DFT results

HSE06 on r²SCAN+rVV10 geometries run on a free-standing (100) film of 6 cation layers cut from monoclinic (P21/c) ZrO2, with 1 × (O added as a peroxide) on each face per 28 Å² cell (remark: not checked against measurements; the k-mesh can miss a band edge) finished: ionization energy averaged over both surfaces = 8.11 eV, average electron affinity (EA) of the top and bottom surfaces = 3.35 eV, calculated VBM–CBM gap (counting any surface states) = 4.76 eV
HSE06 on r²SCAN+rVV10 geometries run on unsupported (100) nanosheet comprising 6 cationic layers of m-HfO2 (P21/c), +1.5% in-plane biaxial strain, unpassivated (remark: this method missed its lab check; the k-mesh can miss a band edge) finished: E_vac − E_VBM(bulk) averaged over both surfaces = 8.74 eV
HSE06 on r²SCAN+rVV10 geometries run on unsupported (001) nanosheet comprising 6 cationic layers of m-Hf0.5Zr0.5O2 (P21/c), ordered in alternate Hf and Zr planes, 1×2 simulation cell, zero adsorbate coverage (remark: this method missed its lab check; the k-mesh can miss a band edge) finished: E_vac − E_VBM(bulk) averaged over both surfaces = 8.73 eV